Computed values

Cu (copper) (space group Fm-3m, no. 225), B_i migration by r2SCAN+rVV10 on rescaled r2SCAN geometries (remark: the same calculation in r2SCAN missed its lab check on diffusivities) => 3D migration energy barrier E_m without zero-point correction 0.98 eV, 3D diffusion barrier with r2SCAN zero-point correction 0.95 eV
a free-standing (011) film of 8 cation layers cut from polar orthorhombic (Pca21) HfO2, polar axis c, at -3% biaxial strain, with 1 × (OH⁻ added on the positive face and H⁺ added on the negative face) per 35 Å² cell by r2SCAN+rVV10 (remark: not checked against measurements; it may have no barrier to the lower form; only metastable) => mean bond distance from O to its 2 nearest-neighbor cations at the surface the polarization points toward 1.96 Å, avg. Bader charge of O (CN = 2, +P surface) -1.25 e, mean bond distance from O to its 3 nearest-neighbor cations at the surface the polarization points toward 2.07 Å, avg. Bader charge of O (CN = 3, +P surface) -1.28 e, mean bond distance to the cation for 1-coordinate OH on the positively polarised face 1.95 Å, mean Bader charge on OH bonded to 1 cation at the positive polar face -0.64 e